Formula; Symmetry; Functional; Highest magnetic moment on any atom [Bohr magnetons]; J_s [T]; Ferromagnetic stabilization energy relative to the lowest competing magnetic order [meV per magnetic atom]
CsCrO2; I-4; DFT-r2SCAN; 2.59; 0.48; 39
Cs3Co2O5; Cm; r2SCAN+U; 2.86; 0.00; -115